DFT results

CrI2 (C2/m, No. 12), double counting: following, kelvin: 600 by PBEsol+DMFT at 600 K -> percentage of magnetic-ion-derived states at the poorer edge of the DMFT gap E_g, reported as 0 if E_g is zero or set by a wide band 60 %
Ti2MnAl (F-43m, No. 216), double counting: fixed, kelvin: 600 by PBEsol+DMFT at 600 K with a fixed double counting -> percentage of magnetic-ion-derived states at the poorer edge of the DMFT gap E_g, reported as 0 if E_g is zero or set by a wide band 0.0 %
AuBe5-type ZrNi5 (F-43m) by PBEsol+DMFT at 600 K with a fixed double counting -> percentage of magnetic-ion-derived states at the poorer edge of the DMFT gap E_g, reported as 0 if E_g is zero or set by a wide band 0.0 %
Co2RhO6 (P-31m), double counting: fixed, kelvin: 600 by PBEsol+DMFT at 600 K with a fixed double counting -> percentage of magnetic-ion-derived states at the poorer edge of the DMFT gap E_g, reported as 0 if E_g is zero or set by a wide band 0.0 %
Co2AlSi2 (P3m1), double counting: fixed, kelvin: 600 by PBEsol+DMFT at 600 K with a fixed double counting -> percentage of magnetic-ion-derived states at the poorer edge of the DMFT gap E_g, reported as 0 if E_g is zero or set by a wide band 0.0 %
Sr3CrRuO7 (I4mm, No. 107), double counting: following, kelvin: 600 by PBEsol+DMFT at 600 K with no U on the anions -> percentage of magnetic-ion-derived states at the poorer edge of the DMFT gap E_g, reported as 0 if E_g is zero or set by a wide band 0.0 %
Mn3Sb2As (Cmcm, No. 63), double counting: fixed, kelvin: 600 by PBEsol+DMFT at 600 K with a fixed double counting -> percentage of magnetic-ion-derived states at the poorer edge of the DMFT gap E_g, reported as 0 if E_g is zero or set by a wide band 0.0 %
Cr3IrO7F (Amm2, No. 38), double counting: following, kelvin: 600 by PBEsol+DMFT at 600 K -> percentage of magnetic-ion-derived states at the poorer edge of the DMFT gap E_g, reported as 0 if E_g is zero or set by a wide band 0.0 %, mean long-time local moment on chromium in dynamical mean-field theory 2.7 μB